Calculated properties

We ran PBE+D3(BJ) on MoS4W [Pm] and found that its lattice parameter along the a axis is 5.466 Å, its unit cell dimension b is 3.155 Å, its lattice constant c is 6.280 Å, its crystal density is 6.537 g/cm3, its average nearest-neighbor distance is 2.401 Å and its β (conventional cell) is 106.9 degrees. When Ga substituting for Zn in Y2PtZn [P4/mmm] (10% Ga) is calculated with r2SCAN, the lattice parameter along the a axis is 3.535 Å, the lattice constant c is 6.993 Å, the average distance from the dopant site to its 14 nearest neighbors is 3.285 Å and the atomic volume change ΔΩ/Ω_0 is -0.183 %. When a Hf substitutional on Nb in C5Nb2Ta3 [R-3m] (25% Hf) is calculated with PBEsol, the lattice parameter along the a axis is 3.152 Å, the lattice constant c is 38.64 Å, the average distance from the dopant site to its 6 nearest neighbors is 2.272 Å and the atomic volume change ΔΩ/Ω_0 is 0.966 %. We ran r2SCAN+D3(BJ) on HfSe2SnTe2 [Pm] and found that its lattice parameter along the a axis is 6.616 Å, its unit cell dimension b is 3.830 Å, its lattice constant c is 6.985 Å, its crystal density is 6.664 g/cm3, its average nearest-neighbor distance is 2.732 Å and its β (conventional cell) is 90.53 degrees. When Au6Cu [R-3m] is calculated with PBE, the lattice parameter along the a axis is 2.905 Å and the lattice constant c is 49.50 Å. When TaNbAsP [Imm2] is calculated with PBE, the lattice parameter along the a axis is 3.375 Å, the unit cell dimension b is 3.433 Å and the lattice constant c is 11.58 Å. When a Cl substitutional on Se (site 4 of 4) in S2Se4Sn3 [P3m1] (1 in 16) is calculated with PBE+D3(BJ), the lattice parameter along the a axis is 3.784 Å, the lattice constant c is 17.92 Å, the average distance from the dopant site to its 3 nearest neighbors is 2.782 Å and the atomic volume change ΔΩ/Ω_0 is -0.291 %. We ran PBE on IrNiSi2 [Pmn2_1] and found that its lattice parameter along the a axis is 3.477 Å, its unit cell dimension b is 5.265 Å and its lattice constant c is 5.916 Å. We ran PBEsol on Ga2InP3 [P3m1] and found that its lattice parameter along the a axis is 3.945 Å and its lattice constant c is 9.709 Å. When TaNbV2O10 [Pm] is calculated with r2SCAN, the lattice parameter along the a axis is 3.975 Å, the unit cell dimension b is 3.713 Å, the lattice constant c is 12.35 Å and the β (conventional cell) is 90.02 degrees. We ran PBE on a Mo substitutional on Hf in Al4C5Hf2 [C2/m] (1 in 6) and found that its lattice parameter along the a axis is 5.740 Å, its unit cell dimension b is 3.314 Å, its lattice constant c is 13.76 Å, its average distance from the dopant site to its 6 nearest neighbors is 2.311 Å and its atomic volume change ΔΩ/Ω_0 is -1.226 %. When a C substitutional on N (next to 2 Al) in Al4N6ScY [Cm] (16.7% C) is calculated with PBE, the lattice parameter along the a axis is 5.671 Å, the unit cell dimension b is 10.35 Å, the lattice constant c is 5.105 Å, the average distance from the dopant site to its 2 nearest neighbors is 2.002 Å and the atomic volume change ΔΩ/Ω_0 is 2.271 %.